First-principles data

Formula	System	Functional	Remark	Result
wurtzite-phase Al0.67Sc0.33N(0001) layer between two aluminum (111) contacts held at the same potential	8 cation planes thick, ordered alloy with zigzag chains of the rarer cation, fcc Al strained to fit the film, abrupt single-domain model	PBEsol with a finer k-mesh on r2SCAN+rVV10 geometries	the same calculation in r2SCAN+rVV10 missed its lab check; an electrode reconstructed; includes any change in the interface's bonding	change in electron Schottky barrier height on polarization reversal (P away from minus toward the electrode) -0.14 eV
orthorhombic (Pca2_1) Hf0.5Zr0.5O2(001) ferroelectric capacitor with W(110) electrodes at zero bias	8 cation planes thick, ordered alloy, bcc W strained to fit the film, abrupt single-domain model, polarization counted from cubic fluorite, with 1/2 O added and 1/2 H added for each outermost cation at its top interface, at the top electrode	r2SCAN+rVV10	this method missed its lab check; includes any change in the interface's bonding	change in electron Schottky barrier height on polarization reversal (P away from minus toward the electrode) 0.06 eV; electron barrier change ΔΦn upon switching, scaled to the thick-film limit (polarization away from the electrode minus toward it) 0.05 eV; λ_eff of the electrode/film interface 0.004 Å
a shorted capacitor of polar (Pca21) Hf0.5Zr0.5O2 (001) between Mo(001) electrodes	8 cation planes thick, ordered alloy, bcc Mo strained to fit the film, abrupt single-domain model, polarization counted from cubic fluorite	TASK on r2SCAN+rVV10 geometries	the same calculation in r2SCAN+rVV10 missed its lab check; the electrode is strained by up to 5.6%; includes any change in the interface's bonding	change in electron Schottky barrier height on polarization reversal (P away from minus toward the electrode) -0.33 eV
a shorted capacitor of tetragonal (P4mm) PbTiO3 (001) between Pt(001) electrodes	17 cation planes thick, ending in PbO, at -1% biaxial strain, fcc Pt strained to fit the film, abrupt single-domain model	TASK on r2SCAN+rVV10 geometries	the same calculation in r2SCAN+rVV10 missed its lab check; includes any change in the interface's bonding	change in electron Schottky barrier height on polarization reversal (P away from minus toward the electrode) 0.56 eV
orthorhombic (Pca2_1) Hf0.5Zr0.5O2(111) ferroelectric capacitor with Ru(0001) electrodes at zero bias	6 cation planes thick, ordered alloy, hcp Ru strained to fit the film, abrupt single-domain model, polarization counted from cubic fluorite, with 1/2 N added for each outermost cation at its top interface, at the top electrode	r2SCAN+rVV10	this method missed its lab check; includes any change in the interface's bonding	change in electron Schottky barrier height on polarization reversal (P away from minus toward the electrode) -0.05 eV; electron barrier change ΔΦn upon switching, scaled to the thick-film limit (polarization away from the electrode minus toward it) -0.04 eV; λ_eff of the electrode/film interface -0.006 Å